Simulation summary

DFT-HSE06 gives Cu$_2$ZnSnSe$_2$Te$_2$ in #5 (+0.75% uniaxial strain along [001]) a computed band gap E$_g$ of 0.6 eV.